First-principles data

| Crystal | Symmetry | Case | Theory | Remark | Result |
|---|---|---|---|---|---|
| zinc oxide | - | S_O-N_O, charge -1, C1 symmetry, local vibrational mode: the 3rd highest of 4 | PBEsol at r2SCAN's lattice | its lab check passed, but had no case like this | harmonic frequency 617 cm-1 |
| a-SiO2 with 1.4 free OH/nm² | - | top Si atom (originally bonded to 4 O) carrying 3 SCH3 (the surface has 3 H on its O atoms), 1.45 nm² cell | r2SCAN+rVV10 | a state is an ion pair, not a neutral adsorbed molecule; a state may be metastable; one patch of a glass that a learned potential made; the site is in a strained three-membered ring; the surface is metastable, as it has a lower form | Bader partial charge on the silicon atom 2.89 e; total Bader charge on the ligands -1.94 e; outward relaxation of the Si atom 2.10 Å; remaining surface coordination of the Si atom, ligands excluded 0 |
| am-Al2O3 with a surface F concentration of 7.2 at./nm² | - | surface Al atom (bonded to 2 F and 2 O, and to N of the adsorbate; 0.8 Å below the adsorbate-free surface's top heavy atom) beside intact adsorbed SiMe2(NMe2)2, coverage 0.90 per nm² | PBEsol ΔSCF on r2SCAN+rVV10 geometries | its lab check passed, but had no case like this; one small patch, and a learned potential made the glass; the surface is metastable, as it has a lower form | Al 2p3/2 CLS relative to the substrate component 0.01 eV |
| (100)-oriented Si0.5Ge0.5 with a 2×1 surface whose dimer atoms each carry one Cl | - | etch step (*Si)SiCl3 + HCl(g) → *SiH + SiCl4(g) (HCl breaking the last Si-Si back bond; once the site has reacted with 2 HCl), at the Si that starts bonded to Cl at 2.04, Cl at 2.04, Cl at 2.04 and Si at 2.38 Å, whose 2.38 Å bond breaks, 1.22 nm² cell | rev-vdW-DF2//r2SCAN+rVV10 | not checked against measurements; includes the strain of a crowded layer; may include the relief of strain in an etched pit; one random arrangement of the alloy | energy of the separated products relative to the separated reactants -1.07 eV; energy of the adsorbed products relative to the separated reactants -1.49 eV; energy required to desorb the volatile reaction product 0.42 eV |
| amorphous phase of In-Ga-Zn-O with 2:3:1 cation stoichiometry | - | In atom (neighbours O at 2.01, 2.07, 2.07, 2.24 and 2.44 Å; nearest metal Ga at 3.05 Å; 2.74 Å from the defect) at interstitial H (charge +1; as a hydroxyl; nearest metals Zn at 2.5 Å, Ga at 2.6 Å, In at 2.6 Å, In at 2.7 Å and In at 2.7 Å) | r2SCAN meta-GGA | such values missed their lab check, which had only other elements; a learned potential made the glass | C_Q(¹¹⁵In) 321 MHz; quadrupole asymmetry parameter η 0.50 |
| trimolybdenum silicide | Pm-3n, #223 | indium diffusion by exchange with a vacancy, on Mo's site, paired with a vacancy of Mo | r2SCAN meta-GGA | not checked against measurements; an upper bound; activation energies built on it missed their lab check | migration energy for three-dimensional diffusion 3.54 eV; E_saddle,max (solute hops) − E_min (solute–vacancy pair) 3.19 eV |
| W at the coincidence interface of Rh(111) with TiN(001) | - | one solute atom per 1.00 nm², matched at 16:11 surface cells, rotated by 4.3°, TiN strained by 2.4% and -0.8% | RPBE | the same calculation in r2SCAN missed its lab check; an idealized interface, with no sites tried inside the TiN | Δ(2γ_int) per solute atom in the Rice-Wang model, solute on the Rh fracture surface (negative = embrittling) -0.18 eV |
| gallium arsenide | - | Na_Ga defect, charge -2 | PBEsol (partly with r2SCAN force constants) + T-matrix | not checked against measurements; the defect's scattering is probably a little low; a charged defect's resonance can depend on the cell's size; rough, as an atom is too loosely held to be harmonic | lowest frequency of resonant phonon scattering, identified from phase shifts, sharp or broad 1.1 THz |
| Al4Sb3As | P-43m, #215 | Ir_Al defect, an ordered alloy | r2SCAN+rVV10 with HSE06 band edges | a charge may not be stable | highest thermodynamically stable charge state 2 e |
| gas-phase reaction Rh(OH)Cl2 + H2O → Rh(OH)2Cl + HCl | - | - | ωB97X-D3(BJ) | a ground state's spin is unsure | ΔS_r(T = 298 K, P = 1 bar) -11.8 J/(mol K); reaction zero-point energy change ΔE_ZPE -3.6 kJ mol⁻¹ |
| first transition state in the aqueous cleavage of the Si-O bond of Si(C6H5)(OH)2-OSiH3 (a cluster model of a low-k film or a silane's monolayer) by HF2⁻ | - | 3 further explicit waters, etchant at 1 mol/L, associative path; at this point: Si-F forms | ωB97M-V/SMD//B3LYP-D4 | - | Si–O(leaving group) Wiberg bond index 0.62; intrinsic atomic orbital partial charge on the central silicon atom 1.81 e; IAO charge on the leaving O -1.03 e; Wiberg bond index of the forming Si–F bond 0.22 |
| gas-phase reaction SiF4 + CH3C(O)OH → SiF3OC(CH3)(O) + HF | - | - | CCSD(T)//ωB97X-D3(BJ) | - | ΔH of reaction at 298 K 50.3 kJ mol⁻¹ |
| hydroxylated (-111) surface of monoclinic HfO2 with 2.3 terminal OH/nm² and 2.3 bridging OH/nm² | - | band of the twist of CH2 bonded to C and Ga (mixed with the rock of CH3 bonded to C; the lower in wavenumber of 2 such; one mode per cell) at the reacting site after the step O-H* + GaEt3 → O-GaEt2* + C2H6, 1.3 nm² cell | rev-vdW-DF2 | such values missed their lab check in r2SCAN+rVV10; the product may have lower forms | harmonic vibrational frequency 1181 cm-1 |
| amorphous InGaO_x (In/Ga = 3/1) | - | In atom (bonded to 6 O at 2.07 to 2.39 Å), defect-free, quenched sample 8 | r2SCAN meta-GGA | such values missed their lab check, which had only other elements; a learned potential made the glass | C_Q(¹¹⁵In) 280 MHz; quadrupole asymmetry parameter η 0.49 |
| hydrogen-covered AlN(000-1) | - | reaction Zn(C2H5)2(g) + H* → ZnC2H5* + C2H6(g) (exchange with a surface group; the molecule's C atom bonds to the surface group's H atom, and the rest of the molecule stays on the surface) at a surface N atom, H on three top atoms in four, 1.00 nm² cell | transition-state theory on RPBE//r2SCAN+rVV10 | not checked against measurements | log10(r/s⁻¹) per free site from the gas at 1 Torr and 1100 °C -3.1; log10(r/s⁻¹) per free site from the gas at 1 Torr and 1350 °C -2.3; log10(r/s⁻¹) per free site from the gas at 1 Torr and 1600 °C -1.8 |
| HZO | Pc, #7 | Y_Hf defect, polar orthorhombic phase, Hf and Zr in alternate (001) planes, charge 0, spin 1/2, about C1 symmetry, nucleus: Hf with 7 O at 2.02 to 2.22 Å, 2.21 Å from the atom with the most spin | HSE06 hybrid DFT | a lower, rearranged state exists; the defect's images may have set the spin's place | net spin within the atom's Voronoi cell -0.018 electrons; integrated s spin density inside the atomic PAW sphere -0.001 electrons; site-projected net spin of p character (PAW sphere) -0.001 electrons; d contribution to the site's PAW-sphere spin magnetisation -0.018 electrons |